First-principles data

* cassiterite (SnO₂), substitutional Mo on the Sn site, charge 0, spin 1, about C2h symmetry, nucleus: Mo with 6 O at 2.01 to 2.06 Å, part of the defect and with the most spin: PBEsol on HSE06 geometries (remark: transition-metal guests' couplings missed their lab check; not a gapped ground state in this method; the orbital term is left out, and may be large) isotropic ⁹⁵Mo hyperfine coupling a 37.7 MHz, axial ⁹⁵Mo hyperfine coupling b (A∥ = a + 2b) -11.1 MHz